Computed values

Mg5Ag4Ge (P4/mmm) by DFT (r2SCAN) => density of electronic states at ε_F 0.28 per eV per atom
Hf4ZnIn2 (Cmmm) by DFT (r2SCAN) => density of electronic states at ε_F 0.61 per eV per atom
SrPdAgSi2 (I-4m2) by DFT (r2SCAN) => density of electronic states at ε_F 0.40 per eV per atom
Ni4PdSe8 (C2/m) by DFT (r2SCAN) => density of electronic states at ε_F 0.51 per eV per atom